Calculated properties

Calculations on a Ga atom (bonded to 4 O; 3.52 Å from the defect) at an O vacancy holding one H (charge +1; as H on metal; the missing O was bonded to 1 In and 2 Ga; nearest metals Ga at 1.8 Å, Ga at 2.0 Å, In at 2.5 Å, In at 3.2 Å and Zn at 3.2 Å) in amorphous InGaZnO$_4$ generated with a cooling rate of 270 K/ps with r2SCAN meta-GGA (remark: such values missed their lab check; a learned potential made the glass; includes a lasting rearrangement of the glass; the sign means little, as η is near 1) yield a quadrupole coupling C_Q of ⁷¹Ga of -6.1 MHz and a field-gradient asymmetry η of 1.